Computed values

When orthorhombic BiO6Pb2Ta (space group Amm2, orthorhombic) (-2.25% biaxial strain parallel to (001), zero out-of-plane strain) is calculated with GGA-PBEsol (remark: doubtful), the harmonic mean of the directional hole effective masses is 0.592 m₀.
We ran GGA-PBE on cubic SSeSn2 (space group Fd-3m, cubic) and found that its ΔE relative to the R-3m configuration is -0.008 meV/atom.